Simulation summary

Formula; Case; Functional; Remark; Polarization reversal barrier [meV per formula unit]
wurtzite GaN with Mg on 25% of the cation sites and Nb on 12.5% of the cation sites; stress-free, one quasi-random Ga30Mg12Nb6N48 cell, uniform polarization reversal through the layered hexagonal structure; HSE06 on r²SCAN+rVV10 geometries; not checked against measurements; 215.5